{"compound": "(0001) face of low quartz (α-SiO2), terminated by geminal silanols at 9.7 per nm²", "system": "C atom (in C11H25HfN3; bonded to 3 H and N; 3.0 Å above the adsorbate-free surface's top heavy atom; one of 5 alike) of reacted HfCp(NMe2)3 (turned into C11H25HfN3 (with H2 from the slab, on O)), 0.70 nm⁻² coverage", "method": "PBEsol ΔSCF on r2SCAN+rVV10 geometries", "remark": "not checked against measurements; other products may be lower", "binding-energy shift of the C 1s photoelectron line from that of C with 3 H and one N as bonded neighbours in the gaseous HfCp(NMe2)3 precursor [eV]": 1.02}
{"compound": "gaseous Mo(C6H6)(CO)3", "system": "from the crystal with space group P21/m, 2 formula units per primitive cell", "method": "rev-vdW-DF2", "magnitude of the molecular dipole [D]": 6.41, "lowest harmonic vibrational frequency [cm^-1]": 7, "mean distance between bonded molybdenum and carbon atoms [Å]": 2.233}
{"compound": "w-InN", "system": "Ce_In center", "method": "DD-RSH-CAM", "Ce–N nearest-neighbour bond length for charge +1 [Å]": 2.19, "magnitude of the Ce displacement from its lattice site for defect charge +1 [Å]": 0.05}
{"compound": "neutral Cu atom interacting with a neutral Zr atom in vacuum", "system": "lowest state found, E(AB) − E(A) − E(B)", "method": "scalar-relativistic r2SCAN", "remark": "not checked against measurements; r2SCAN's free Zr atom has a configuration that isn't the lowest in CCSD(T)", "interatomic potential energy U(r) at r = 0.9 Å [eV]": 185.7, "interatomic potential energy U(r) at r = 1 Å [eV]": 114.0, "interatomic potential energy U(r) at r = 1.1 Å [eV]": 70.90, "interatomic potential energy U(r) at r = 1.2 Å [eV]": 44.07, "interatomic potential energy U(r) at r = 1.3 Å [eV]": 27.22, "interatomic potential energy U(r) at r = 1.4 Å [eV]": 16.64}
{"compound": "Rh8Zn5B4", "space_group": "Cmmm", "system": "r2SCAN structure, axes c < a < b", "method": "r2SCAN + SOC", "ballistic-limit conductance per cross-sectional area, current crossing the (001) plane [×10¹⁵ S/m²]": 0.533, "ballistic-limit conductance per cross-sectional area, current crossing the (100) plane [×10¹⁵ S/m²]": 0.367, "ballistic-limit conductance per cross-sectional area, current crossing the (010) plane [×10¹⁵ S/m²]": 0.263, "ballistic-limit conductance per cross-sectional area, current crossing the (110) plane [×10¹⁵ S/m²]": 0.349, "ballistic-limit conductance per cross-sectional area, current crossing the (101) plane [×10¹⁵ S/m²]": 0.513, "ballistic-limit conductance per cross-sectional area, current crossing the (011) plane [×10¹⁵ S/m²]": 0.527}
{"compound": "amorphous InGaZnO4 of low density (5.24 g/cm³)", "system": "Zn atom (bonded to 4 O; 3.89 Å from the defect) at interstitial H (charge -1; as a hydroxyl; nearest metals Ga at 2.4 Å, Zn at 2.5 Å, Zn at 2.5 Å, In at 2.6 Å and In at 3.1 Å)", "method": "LAK on r2SCAN geometries", "remark": "such values missed their lab check; a learned potential made the glass; metals trap two of the electrons, and in HSE06 such forms are almost never as stable as charge +1; includes a lasting rearrangement of the glass", "⁶⁷Zn quadrupolar coupling constant C_Q [MHz]": 30.0}
{"compound": "CH3C(CH2)CH2 adsorbed on Si-terminated tetragonal MoSi2(112)", "method": "RPBE//rev-vdW-DF2", "remark": "the same calculation in rev-vdW-DF2 missed its lab check", "formation energy relative to CH4(g) and H2(g) [eV]": 3.74}
{"compound": "gas-phase reaction AsI3 + NH3 → AsI2(NH2) + HI", "method": "transition-state theory on ωB97M-V//PBE0-D3(BJ)", "remark": "not checked against measurements; the saddle lies below the separated products; the barrier from the reactants' complex may be much higher", "decadic logarithm of the rate per molecule (s⁻¹) at T = 200 °C with 100 Pa of the co-reactant": -3.3, "decadic logarithm of the rate per molecule (s⁻¹) at T = 300 °C with 100 Pa of the co-reactant": -2.2, "decadic logarithm of the rate per molecule (s⁻¹) at T = 400 °C with 100 Pa of the co-reactant": -1.4}